Computed values

NbWMo2S8 (niobium tungsten molybdenum sulfide) (space group P3m1, no. 156), (0001)-plane biaxial strain: +1% | GFN1-xTB (tight binding) | volume 17.4 Å³/atom
ZrCo3B2 (zirconium cobalt boride) (space group P6/mmm, no. 191), at the lattice parameters of GdCo3B2 | AM05 | density of states within about 0.2 eV of the Fermi level 0.563 states/eV per atom | largest spin moment on one atom 0.000 μB